r2SCAN+SOC predicts that Sn substituting for Si (4-fold site) in CoPdGe2Si2 in R3m (1 in 8) (remark: doubtful: it includes the strain energy of another functional's geometry) has a substitution energy E$_{sub}$ of 0.47 eV.
PBEsol+DMFT gives BaCrSeO6 in C2 a largest long-lived d-shell local moment in the paramagnetic state of 1.989 Bohr magnetons and a highest instantaneous on-site magnetic moment of the d electrons of 2.348 Bohr magnetons.
HISS gives V$_{5}$GaAl$_{2}$(100) surface in #139 (3.7 Å thick) (remark: doubtful: it includes the strain energy of another functional's geometry) a γ$_{surf}$ of 2.31 J m⁻².
r2SCAN-L predicts that a Pb$_\text{Sb}$ center in Sb$_{2}$Te$_{3}$ in #43 (1 of 12 replaced) (remark: doubtful: it includes the strain energy of another functional's geometry) has a substitution energy E$_{sub}$ of -0.68 eV.
DFT (r2SCAN) gives a neutral V$_\text{Pd}$ center (next to 8 Pd and 4 Ti) in TiMnPd$_{6}$ in #123 (simulation box of 32 atoms) an electronic DOS in a window of about ±0.4 eV centered on the Fermi energy of 0.660 states/eV per atom, a DOS spin polarization near E$_{F}$ of 0.27 %, a net spin magnetic moment per cell of 18.42 Bohr magnetons and a maximum site-projected spin moment of 4.216 Bohr magnetons.
SG4 predicts that MoAl5 in P6322 has an electronic DOS in a window of about ±0.4 eV centered on the Fermi energy of 0.202 states/eV per atom.
HISS predicts that CaSeO$_{3}$ in #14 has a calculated widest band gap in the vicinity of the Fermi level of 6.631 eV and a calculated gap between the highest occupied and lowest unoccupied levels of 6.631 eV.
hybrid DFT (HSE06) predicts that a Cd$_\text{In}$ center (5-fold site) in BaIrPdIn$_{2}$ in #67 (1 of 12 replaced) has an electronic DOS in a window of about ±0.4 eV centered on the Fermi energy of 0.432 states/eV per atom.
DFT-LDA gives the (111) surface of K2IrBr6 in Fm-3m (11.7 Å film) an electronic DOS in a window of about ±0.2 eV centered on the Fermi energy of 0.994 states/eV per atom.
hybrid DFT (HSE06) gives Ba$_{4}$Sr$_{3}$Ca$_{2}$(010) surface in #12 (6.7 Å thick) an electronic DOS in a window of about ±0.2 eV centered on the Fermi energy of 1.099 states/eV per atom.
HISS predicts that the (100) BeAg2SnS4 surface in I-4 (8.4 Å film) has a calculated minimum direct band gap of 2.804 eV.
DFT (r2SCAN) predicts that SrY$_{4}$In$_{5}$(101) surface in #123 (11.1 Å thick) has a γ$_{surf}$ of 1.08 J m⁻².
DFT-LDA predicts that a S$_\text{O}$ center in La$_{3}$BiO in #166 (1 of 9 replaced) (remark: doubtful: it includes the strain energy of another functional's geometry) has a substitution energy E$_{sub}$ of 2.80 eV.
PBEsol+DMFT predicts that Mn$_{2}$CoPd$_{8}$ in #12 has a calculated bandgap of 0.00 eV.
DFT (r2SCAN) gives Pb2TiSnO6 in P4/mmm an electron band mass of 0.30 m_e.
DFT (PBEsol) gives ZnCdAs2O7 in P1 an electron band mass of 0.27 m_e.
LC-ωPBE predicts that a Pt$_\text{P}$ center in chalcopyrite-type CuPN$_{2}$ (1 of 8 replaced) (remark: doubtful) has a calculated widest band gap in the vicinity of the Fermi level of 4.935 eV.
DFT (PBEsol) gives a (001)-oriented slab of YRuSn$_{2}$ (≈11-Å-thick layer with the outermost Sn substituted by Pb, indices in the ordered crystal's lattice basis) a calculated bandgap of 0.00 eV.
PET-MAD-S 1.6 (machine-learned potential) gives NaLiRaSnSe$_{4}$ in #82 an isotropic aggregate V$_{S}$ of 1.700 km/s and a Debye temperature from elastic constants of 182.0 K.
hybrid DFT (HSE06) gives a Sc$_\text{Al}$ center in NiAl$_{2}$O$_{4}$ in #141 (1 of 8 replaced) a net spin magnetic moment per cell of 8 Bohr magnetons and a maximum site-projected spin moment of 1.726 Bohr magnetons.
DFT (r2SCAN) predicts that Mg$_{7}$In$_{2}$ in #162 has a lattice parameter a of 5.523 Å, a c lattice constant of 7.745 Å, a mass density of 3.245 g/cm3, an avg. NN distance r$_{NN}$ of 3.166 Å and a smallest interatomic separation of 3.164 Å.
r2SCAN+rVV10 gives a neutral Au$_\text{Bi}$ center in YAuBi$_{2}$ in #123 (32-atom cell, chemical potentials of the pure elements) a formation enthalpy of -0.21 eV.
hybrid DFT (HSE06) predicts that Mg4La2IrRh in Amm2 has an electronic DOS in a window of about ±0.4 eV centered on the Fermi energy of 0.516 states/eV per atom.
AK13 predicts that an I$_\text{S}$ center (next to 2 Pd and 1 S) in PtPdS$_{4}$ in #14 (doped with 6.25% iodine) has a calculated widest band gap in the vicinity of the Fermi level of 0.741 eV and a calculated gap between the highest occupied and lowest unoccupied levels of 0.741 eV.